With DFT (PBEsol), we obtain for the band of the Si-O stretch of OH bonded to Si (mixed with the motion of the slab's own bonds; bend of OH bonded to Hf and Si; 5 modes per cell) at the reacting site after the step O-H* + Hf(OMe)4 → O-Hf(OMe)3* + MeOH on OH-terminated α-cristobalite SiO2(101) with 4.9 single Si-OH groups per nm² (simulation cell of 1.6 nm²) (remark: such values missed their lab check in r2SCAN+rVV10; the product may have lower forms) a harmonic band position averaged over modes with intensities as weights of 954 cm^-1.
With r2SCAN with HSE06 band edges, we obtain for a Pt interstitial defect in wurtzite InN (space group P6_3mc) (remark: an unsure finite-size correction; a lower state may be missing; this method missed its lab check on levels) a zero-phonon line (ZPL) for hole capture at q = +1 of 0.38 eV.
With r2SCAN+rVV10, we obtain for acetic acid adsorbed on bare Ge(111), with adatoms and rest atoms (2×2) (coverage 0.60 × 10¹⁴ cm⁻², molecular state) (remark: this method missed its lab check; at best metastable, as a reacted form is lower in r2SCAN+rVV10) an adsorption energy E_ads (negative = exothermic) of -0.48 eV.
Calculations on the aqueous oxidation of the Ge-Ge bond of Ge(OH)F2-GeH3 (a cluster model of germanium) by H2O2 (3 further explicit waters, etchant at 1 mol/L, multistep oxidation) with r2SCAN-D4/SMD//B3LYP-D4 (remark: this method missed its lab check; in ωB97M-V/SMD it lies below a neighboring minimum, so is no barrier from that side) yield a ΔG‡(TS2, H transfer) measured from the separated reactants at 25 °C of 24.6 kJ/mol.